[HSE06 hybrid DFT] zincblende BP, point defect Hf(B) (remark: this charge state isn't settled): closest hafnium–phosphorus distance, charge state +1 = 2.28 Å, Hf dopant offset from the lattice site at q = +1 = 0.90 Å